{"compound": "SnS2 bilayer with antiparallel layers shifting laterally from AbC AcB to AbC BaC stacking order", "system": "out-of-plane pressure of 8 GPa, stacking labeled bottom to top, anions in uppercase", "method": "rev-vdW-DF2", "remark": "not checked against measurements; sensitive to the choice of valence shells", "interlayer slip barrier [meV per unit cell]": 92.43, "barrier height per unit area along the sliding path [meV/Å^2]": 7.897, "maximum shear stress along the interlayer sliding path [MPa]": 1842}
{"compound": "m-hafnia", "system": "N–H defect pair (N_{i}–H_{i}), charge 0, atom: N with 1 H at 1.02 Å, 1 O at 1.49 Å and 4 Hf at 2.20 to 2.94 Å, part of the defect", "method": "PBEsol ΔSCF on r2SCAN geometries", "remark": "such values missed their lab check", "N 1s core-level binding energy shift relative to substitutional N on the O site in charge state -1 [eV]": 3.43}
{"compound": "fluorinated anatase TiO2(001), with 4.7 terminal F per nm²", "system": "surface F atom (bonded to Ti; level with the surface's top heavy atom; one of 6 alike)", "method": "r2SCAN ΔSCF on r2SCAN+rVV10 geometries", "remark": "its lab check passed, but had no case like this; the real surface's full reconstruction is left out", "F 1s binding energy (referenced to the vacuum level, calibrated to one measured line) [eV]": 690.61}
{"compound": "stepped 4H-SiC(0001) surface with bilayer steps, H-terminated except at the reaction site", "system": "reaction C2H4(g) → C2H4* (addition to dangling bonds; one C atom bonds to the bare site) at a bare C atom at a step's edge, H adsorbed on a neighbouring C atom, 2.62 nm² slab cell", "method": "HSE06-D3(BJ)//r2SCAN+rVV10", "remark": "not checked against measurements", "adsorption energy prior to reaction, negative for binding [eV]": -0.31, "energy change on going from the separated reactants to the product [eV]": -0.68}
{"compound": "the reaction Al(acac)* → Al* + acac* on Al/Ir-terminated IrAl(110)", "system": "acac: acetylacetonate", "method": "harmonic transition-state theory on rev-vdW-DF2", "remark": "this method missed its lab check on barriers", "log10 of the forward rate constant in s⁻¹ at 200 °C": -13.2, "log10 of the forward rate constant in s⁻¹ at 300 °C": -8.7, "log10 of the forward rate constant in s⁻¹ at 400 °C": -5.6, "log10(k_rev/s⁻¹) at 300 °C, per site at unit coverages": 5.1}
{"compound": "an interstitial O2 molecule in amorphous InGaZnO4 of low density (5.53 g/cm³)", "system": "at a site beside a void where it rests at charge 0 as a triplet O2 molecule, with O bonded to no metal, and O bonded to no metal", "method": "r2SCAN", "remark": "a learned potential made the glass; not checked against measurements, and a related check on crystals missed; one site in one model; includes a lasting rearrangement of the glass", "E_c − ε(0/1-) [eV]": -0.10}
{"compound": "H-terminated Si(111) (one H per surface Si atom)", "system": "etch step (*Si)GeBr3 + HF(g) + H2O(g) → *SiH + GeBr3F(g) + H2O(g) (HF breaking the last Ge-Si back bond, with H2O as the proton's relay), cell area 1.15 nm²", "method": "transition-state theory on r2SCAN+rVV10", "remark": "this method missed its lab check on barriers", "log₁₀[k(25 °C)/s⁻¹] for reaction from the adsorbed complex": -31.6, "log₁₀[k(250 °C)/s⁻¹] for reaction from the adsorbed complex": -13.4, "log₁₀[k(600 °C)/s⁻¹] for reaction from the adsorbed complex": -3.7}
{"compound": "amorphous In-Ga-O with In:Ga = 3:1", "system": "O atom (bonded to 4 In; 3.85 Å from the defect) at interstitial H (charge -1; as H on metal; nearest metals In at 1.8 Å, In at 2.0 Å, Ga at 2.8 Å, In at 3.0 Å and Ga at 3.1 Å)", "method": "HSE06 on r2SCAN geometries", "remark": "such values missed their lab check; a learned potential made the glass; usually not the lowest form at this charge", "¹⁷O quadrupolar coupling constant C_Q [MHz]": 2.55}
{"compound": "amorphous Al2O3 with 7.2 OH per nm²", "system": "reaction C4H11O3Si* + H* → C4H10 + H2O3Si* at a full inhibitor layer of butyltrihydroxysilane (bound by Si(nBu)(OH)3 + OH* → SiC4H11O3* + H2O; 3.6 per nm²), 1.11 nm² cell", "method": "transition-state theory on r2SCAN+rVV10", "remark": "this method missed its lab check on layers' densities and losses; a higher saddle may lie on the way; one patch of a glass that a learned potential made; the slab has a lower form", "log10(r_net / s⁻¹) per site at 150 °C, competing reactions neglected": -9.5, "log10(r_net / s⁻¹) per site at 250 °C, competing reactions neglected": -5.3, "log10(r_net / s⁻¹) per site at 350 °C, competing reactions neglected": -2.4, "log10(r_net / s⁻¹) per site at 450 °C, competing reactions neglected": -0.3}
{"compound": "amorphous In-Ga-Zn oxide (In:Ga:Zn = 2:1:1)", "system": "O atom (bonded to 3 In and 1 Ga; 2.87 Å from the defect) at an O vacancy (charge +2; the missing O was bonded to 2 In and 1 Ga; nearest metals In at 2.2 Å, Ga at 2.9 Å, Zn at 3.2 Å, In at 3.4 Å and Ga at 3.8 Å)", "method": "HSE06 on r2SCAN geometries", "remark": "such values missed their lab check; a learned potential made the glass", "¹⁷O quadrupolar coupling constant C_Q [MHz]": -3.64}
{"compound": "reaction Hf(N(CH3)2)N* → Hf(N(CH3)2)* + N* on Hf/N-terminated HfN(100)", "method": "harmonic transition-state theory on RPBE//rev-vdW-DF2", "remark": "the program warned about an electronic state; the saddle has no imaginary mode on a rigid slab", "log10 of the forward rate constant in s⁻¹ at 200 °C": -15.6, "log10 of the forward rate constant in s⁻¹ at 300 °C": -10.4, "log10 of the forward rate constant in s⁻¹ at 400 °C": -7.0, "log10(k_rev/s⁻¹) at 300 °C, per site at unit coverages": 13.1}
{"compound": "the reaction CHC* → CH* + C* on Si-terminated NbSi2(10-12)", "method": "harmonic transition-state theory on RPBE//rev-vdW-DF2", "log10 of the forward rate constant in s⁻¹ at 200 °C": 0.6, "log10 of the forward rate constant in s⁻¹ at 300 °C": 2.8, "log10 of the forward rate constant in s⁻¹ at 400 °C": 4.4, "log10(k_rev/s⁻¹) at 300 °C, per site at unit coverages": 6.4}
{"compound": "acetylacetone (enol) adsorbed on amorphous SiO2 with 4.1 Si-CH3 per nm²", "system": "coverage 0.69 per nm², intact", "method": "HSE06-D3//r2SCAN+rVV10", "remark": "not checked against measurements; one small patch, and a learned potential made the glass; at best metastable, as a reacted form is lower in r2SCAN+rVV10", "adsorption energy E_ads (negative = exothermic) [eV]": -0.70}
{"compound": "molybdenum disilicide", "space_group": "I4/mmm", "system": "suspended (110)-oriented film, 1.13 nm in thickness,, 5 atomic layers thick, top surface covered by an ordered oxygen overlayer at 5.6 atoms nm⁻², T = 300 K, current ∥ [1-10]", "method": "r2SCAN", "remark": "not checked against measurements", "G_ball/W (ΔE_F = -0.2 eV) [G₀/nm]": 2.83, "G_ball/W (ΔE_F = -0.1 eV) [G₀/nm]": 2.57, "G_ball/W (ΔE_F = +0.1 eV) [G₀/nm]": 5.68, "G_ball/W (ΔE_F = +0.2 eV) [G₀/nm]": 5.72}
{"compound": "gas-phase ion-pair formation e⁻ + SnMe2I → SnMe2⁺ + I⁻ + e⁻", "method": "B2GP-PLYP-D3(BJ)//ωB97X-D3(BJ)", "remark": "not checked against measurements", "thermochemical reaction threshold ΔE(0 K) [eV]": 6.61}
{"compound": "reaction SiIN(CH3)2* → SiN(CH3)2* + I* on Si-terminated ZrSi2(021) (axes c < a < b)", "method": "rev-vdW-DF2", "Si-I bond length in the transition state (breaking bond) [angstrom]": 3.00, "magnitude of the TS imaginary frequency with the slab atoms held fixed [1/cm]": 34, "q_Bader(ads) at the TS [e]": -0.40, "ΔE_ZPE‡ for the forward reaction [eV]": -0.01}